monoclinic O$_3$W [P2$_1$/c, No. 14], Si$_{W}$ defect (site 2 of 2), 1/8 substitution; PBEsol; calculated gap between filled and empty levels: 0.000 eV
cubic CuS$_8$Sc$_5$ [F-43m, No. 216]; HSE06; hole mass (harmonic mean over directions): 0.919 m_e
tetragonal Cu$_2$LuO$_4$ [I4$_1$/a, No. 88]; PBEsol+DMFT; largest lasting moment of a d shell in the paramagnet: 0.328 μB; largest instantaneous moment of a d shell: 0.862 μB
LaTiGe [P4/nmm], (100) surface, 8.2 Å film; r2SCAN; net moment: 0.34 μB per atom
tetragonal Mn$_3$Ti$_2$W [P4/mmm, No. 123]; SOGGA; density of states within about 0.4 eV of the Fermi level: 0.689 states/eV per atom; spin polarisation near the Fermi level: -21.83 %; largest spin moment on one atom: 0.733 μB
InAu3Sn3 [R-3], (0001) surface, 11.9 Å film; PBEsol; surface energy: 0.44 J/m²
S$_2$Ta, As$_{S}$ defect in a sheet, 1/24 substitution; optPBE-vdW (remark: doubtful: it includes the strain energy of another functional's geometry); substitution energy: 1.78 eV
cubic AgF$_6$Fr$_2$Ga [Fm-3m, No. 225], V$_{Fr}^{0}$ defect, 30-site supercell; PBEsol; net spin moment of the cell: 1 μB; largest spin moment on one atom: 0.221 μB
hexagonal InNi$_3$Sn$_5$ [P6/mmm, No. 191], N$_{i}^{0}$ defect, 27 atoms per supercell, pure elements as reference; HSE06 (remark: doubtful: it includes the strain energy of another functional's geometry); defect formation energy: 1.56 eV
Ti6Ge2Si [P31m], neutral Ge vacancy, 54-atom cell, from the pure elements; HSE06 (remark: doubtful: it includes the strain energy of another functional's geometry); defect formation energy: 4.13 eV
monoclinic AgBiSe$_3$Sr [P2$_1$/m, No. 11], (010)-oriented surface, 6.3 Å thick film; HSE06; calculated band gap: 1.55 eV
orthorhombic CaMgSn [Pnma, No. 62], Cd$_{Mg}$ defect, doped with 12.5% cadmium; OFR2; density of states within about 0.4 eV of the Fermi level: 0.150 states/eV per atom
cubic Co$_8$GeMn$_4$Si$_3$ [Pm-3m, No. 221]; PBEsol; density: 8.092 g/cm³; mean distance to the nearest neighbour: 2.404 Å; lattice constant a: 5.583 Å; mean distance from Si to its 8 nearest neighbours: 2.409 Å; mean distance from Ge to its 8 nearest neighbours: 2.445 Å
tetragonal Pd$_9$TaY$_2$ [P4/mmm, No. 123], V$_{Pd}^{0}$ defect (site 4 of 4), 24-site supercell; PBEsol; density of states within about 0.4 eV of the Fermi level: 0.212 states/eV per atom
monoclinic SSe$_2$TeZn$_4$ [Pm, No. 6]; HSE06; energy of mixing from Zn2SeTe and Zn2SeS in the R3m structure: 17.15 meV/atom
orthorhombic O$_8$TaTiZr$_2$ [C222, No. 21]; optPBE-vdW; net moment: 0.08 μB per atom
trigonal Cr$_4$Te$_8$V [P-3m1, No. 164], Sn$_{Cr}$ defect (8-fold site), 1/8 substitution; N12 (remark: doubtful: it includes the strain energy of another functional's geometry); substitution energy: 0.19 eV
Y2Au [Pnma], (010) surface, 14.7 Å film; LDA (remark: doubtful: it includes the strain energy of another functional's geometry); surface energy: 1.43 J/m²
orthorhombic AgAs$_4$Cu$_3$Sr$_2$ [C222, No. 21], Li$_{Cu}$ defect (4-fold site), 1/9 substitution; LDA (remark: doubtful: it includes the strain energy of another functional's geometry); substitution energy: -1.35 eV
rhombohedral AlCo$_2$Cu$_5$ [R-3m, No. 166]; EAM (force field); bulk modulus: 100 GPa
monoclinic C$_{10}$HfNb$_4$Ta$_4$Ti [P2/m, No. 10]; PBEsol; volume: 11.0 Å³ per atom
monoclinic NiPdScSi$_3$ [C2/m, No. 12], In$_{Pd}$ defect, 1/8 substitution; MACE-MPA-0 (machine-learned potential); substitution energy: 1.69 eV
tetragonal As$_2$Rh$_2$Y [P4/nmm, No. 129], (100)-oriented surface, 4.2 Å thick film; HSE06; density of states within about 0.2 eV of the Fermi level: 0.455 states/eV per atom
rhombohedral CuPd$_3$Se$_6$ [R3, No. 146], C$_{Se}$ defect (site 1 of 2), 1/24 substitution; r2SCAN+rVV10; density of states within about 0.4 eV of the Fermi level: 0.459 states/eV per atom
orthorhombic Ag$_2$IrZn$_8$ [Immm, No. 71]; r2SCAN; density of states within about 0.4 eV of the Fermi level: 0.242 states/eV per atom
tetragonal In$_4$SbTe$_3$ [I4/mmm, No. 139], (100)-oriented surface, 9.2 Å thick film; PET-OMAD-S (machine-learned potential); surface energy: 0.25 J/m²
orthorhombic GeN$_4$Sn$_2$ [Imma, No. 74]; GLLB-SC; calculated band gap: 1.38 eV
NbSiSb [P4/nmm], (101) surface, 6.6 Å film; r2SCAN+SOC (remark: doubtful: it includes the strain energy of another functional's geometry); surface energy: 1.67 J/m²
Ti2Te3 [C2/m], (001) surface, 17.3 Å film; HSE06; ionization potential: 4.69 eV
V2GaC [P63/mmc]; HSE06; density of states within about 0.4 eV of the Fermi level: 0.415 states/eV per atom
bixbyite In$_2$O$_3$ [Ia-3, No. 206], Fe$_{In}$ defect (site 1 of 2), 1/16 substitution; PBEsol; substitution energy: 1.65 eV
trigonal Co$_2$Fe$_3$Ni$_5$ [P3m1, No. 156], Cu$_{Ni}$ defect (site 5 of 5), doped with 5% copper; PBEsol; lattice constant a: 2.462 Å; lattice constant c: 20.18 Å; mean distance from the doped site to its 12 nearest neighbours: 2.473 Å; change in volume per atom: 0.223 %